| Crystal | Symmetry | Case | Functional | e²qQ/h of ⁷³Ge [MHz] | Local spin population from Voronoi analysis [electrons] |
|---|---|---|---|---|---|
| rutile germanium(IV) oxide | P42/mnm | technetium-on-germanium substitution, charge 0, spin 3/2, about D2h symmetry, nucleus: Ge with 6 O at 1.88 to 1.90 Å, 3.45 Å from the atom with the most spin, mean of 4 alike | DD-PBE0 on HSE06 geometries | 15.8 | 0.004 |